compound	theory	remark	result
step from cyclo[C(CH2CH3)(O)CCHCHCHCH]* and O* (initial state) to cyclo[C(CH2CH3)(O)CCCHCHCH]* and OH* (final state) on the Mo(321) facet	harmonic transition-state theory on r2SCAN+rVV10//rev-vdW-DF2	the same calculation in rev-vdW-DF2 missed its lab check on barriers	log10(kf/s⁻¹) at 200 °C, per site at unit coverages 0.8; log10(kf/s⁻¹) at 300 °C, per site at unit coverages 3.1; log10(kf/s⁻¹) at 400 °C, per site at unit coverages 4.7; log10(k_rev/s⁻¹) at 300 °C, per site at unit coverages 2.4
step from cyclo[C(CH2CH3)(O)CHCHCHCHCH]* and O* (initial state) to cyclo[C(CH2CH3)(O)CHCCHCHCH]* and OH* (final state) on the Ru(0001) facet	harmonic transition-state theory on r2SCAN+rVV10//rev-vdW-DF2	the same calculation in rev-vdW-DF2 missed its lab check on barriers	log10(kf/s⁻¹) at 200 °C, per site at unit coverages -4.8; log10(kf/s⁻¹) at 300 °C, per site at unit coverages -1.6; log10(kf/s⁻¹) at 400 °C, per site at unit coverages 0.6; log10(k_rev/s⁻¹) at 300 °C, per site at unit coverages 6.9
reaction RhO(MeCp)* → RhO* + (MeCp)* on Rh(211)	harmonic transition-state theory on RPBE//rev-vdW-DF2	-	log10(kf/s⁻¹) at 200 °C -0.4; log10(kf/s⁻¹) at 300 °C 1.8; log10(kf/s⁻¹) at 400 °C 3.4; log10(k_rev/s⁻¹) at 300 °C, per site at unit coverages -3.0